Simulation summary

Calculations on ScVPt$_2$Sn$_2$ [Pmn2$_1$, orthorhombic] with r²SCAN yield an electron DOS effective mass of 4.5 m_0, a N$_c$ at 300 K of 2.4e+20 cm⁻³, a separation between the lowest conduction band and the next one of the same spin of 0.00 eV, a hole effective mass of 2.6 m_0, a m*$_{DOS}$,h of 4.9 m_0 and an effective valence band density of states (300 K) of 2.8e+20 cm⁻³.
With r²SCAN, we obtain for Sr$_2$As$_6$O$_{11}$ [P1, triclinic] a shear modulus of elasticity of 19.7 GPa, an elastic modulus of 49.8 GPa, a Poisson's coefficient ν of 0.26, a mass per unit volume of 4.42 g/cm3, a K of 30.3 GPa and an elastic anisotropy (universal index) of 1.5.
Calculations on TiCr2Mn3 [P4/mmm] with r²SCAN yield a principal component of the electric field gradient at the titanium site of 2.02 ×10²¹ V/m², an EFG asymmetry (Ti) of 0.00, a size of the Ti NMR quadrupolar coupling C$_Q$ of 12.1 MHz, a highest-frequency Ti NQR line of 2.58 MHz, a principal component of the electric field gradient at the chromium site of -0.90 ×10²¹ V/m² and an EFG asymmetry (Cr) of 0.00.
With r²SCAN, we obtain for Mg$_4$IrAu$_3$ [P4/mmm, tetragonal] a C$_{abs}$/V of a small sphere in water (400–700 nm) of 14 μm²/μm³ and a C$_{abs}$/V of a small sphere in water (700–1350 nm) of 2.6 μm²/μm³.
Calculations on Ti3Pd4Sn [Pmma] with r²SCAN yield a mean Bader atomic volume of titanium of 10.8 Å3, a mean Bader atomic volume of palladium of 19.4 Å3 and a mean Bader atomic volume of tin of 18.3 Å3.
Calculations on Ba$_6$P$_3$O [Cmc2$_1$, orthorhombic] with r²SCAN+rVV10 yield a mean Bader atomic volume of barium of 32.9 Å3, a mean Bader atomic volume of phosphorus of 46.4 Å3 and a mean Bader atomic volume of oxygen of 21.1 Å3.
Calculations on Rb$_2$SrCaF$_6$ [P2$_1$/c, monoclinic] with r²SCAN yield a m$_e$* (9° from [100]) of 0.53 m_0 and a conduction-band effective mass normal to that direction of 0.52 m_0.
Calculations on C$_5$H$_5$BBrF$_4$N [C2/c, monoclinic] with r²SCAN+rVV10 yield an energy above the convex hull of 174 meV atom⁻¹, an E$_{coh}$ per atom of 4.88 eV per atom and a mass per unit volume of 2.08 g/cm3.